Computed values

| Formula | System | Functional | Remark | Shortest bond from adsorbate Ru to surface Si [Å] | Shortest bond from adsorbate O to surface Si [Å] | Longest Ru-O bond length within the adsorbate [Å] |
|---|---|---|---|---|---|---|
| RuO$_{4}$ on Si-precovered (14.4 Si/nm²) Ru/Si-terminated CsCl-type RuSi(110) | supercell area of 0.97 nm² | rev-vdW-DF2 | the surface itself rearranges; the layer rearranges into a higher form than its reference, and a lower one may exist; it may split as it lands | 2.22 | 1.62 | 2.39 |